DFT results

Formula  System  Theory  Remark  Result
gaseous GeMe2  name: dimethylgermanium  ωB97X-D3(BJ)  a structure keeps a stray imaginary mode  centre-to-ligand Ge–C distance 1.990 angstrom; angle C-Ge-C 95 deg
gaseous GeMe2I  name: iododimethylgermanium  ωB97X-D3(BJ)  -  centre-to-ligand Ge–C distance 1.961 angstrom; distance between the germanium and iodine atoms 2.510 angstrom; angle C-Ge-C 111 deg; carbon–germanium–iodine angle 107 deg
gaseous GeMe2I2  name: diiododimethylgermane  ωB97X-D3(BJ)  -  centre-to-ligand Ge–C distance 1.938 angstrom; centre-to-ligand Ge–I distance 2.493 angstrom; angle C-Ge-C 116 deg; carbon–germanium–iodine angle 108 deg; angle I-Ge-I 108 deg
gaseous GeMe(OMe)2  name: dimethoxo(methyl)germanium  ωB97X-D3(BJ)  -  centre-to-ligand Ge–C distance 1.951 angstrom; centre-to-ligand Ge–O distance 1.791 angstrom; smallest C–Ge–O bond angle 104 deg; largest angle subtended at Ge by C and O 106 deg; angle O-Ge-O 109 deg
gaseous GeMe2⁻  doublet, anion of: dimethylgermanium  ωB97X-D3(BJ)  -  centre-to-ligand Ge–C distance 2.053 angstrom; angle C-Ge-C 93 deg
gaseous Ge(vinyl)4  name: tetravinylgermane  ωB97X-D3(BJ)  -  centre-to-ligand Ge–C distance 1.941 angstrom; θ_min(C–Ge–C) 109 deg; largest C–Ge–C bond angle 110 deg
gaseous GeMeF⁻  doublet, anion of: fluoro(methyl)germanium  ωB97X-D3(BJ)  -  distance between the germanium and carbon atoms 2.041 angstrom; distance between the germanium and fluorine atoms 1.863 angstrom; carbon–germanium–fluorine angle 94 deg